Within PET-OMat-S (machine-learned potential), orthorhombic RhPd5 [#65] is found to have a bulk modulus of 163 GPa.
In experiments on NbIr (CuAu type, P4/mmm), the bulk modulus is 301 GPa. orthorhombic NbIr [#62] was studied in PET-OMat-S (machine-learned potential), where its bulk modulus equals 239 GPa.
Within PET-OMat-S (machine-learned potential), orthorhombic Ni5RuAl6 [#65] is found to have a bulk modulus of 164 GPa.
Within MACE-MPA-0 (machine-learned potential), tetragonal ZrTiMoN3 [#107] is found to have a bulk modulus of 250 GPa.